r2SCAN ΔSCF on r2SCAN+rVV10 geometries run on amorphous HfO2 with a surface OH density of 6.7 nm⁻², C atom (in C7H11HfN; bonded to H, 2 C and Hf; one of 5 alike) of the adsorbed product of the step O-H* + O-Hf(C5H5)(NMe2)2* → (O)2Hf(C5H5)(NMe2)* + HNMe2 (earlier: HfCp(NMe2)3 binds at O-H and loses NMe2 as HNMe2), at a coverage of 0.84/nm² (remark: its lab check passed, but had no case like this; one small patch, and a learned potential made the glass; the product may have lower forms) finished: C 1s binding energy (referenced to the vacuum level of the adsorbate-free surface, calibrated to one measured line) = 289.17 eV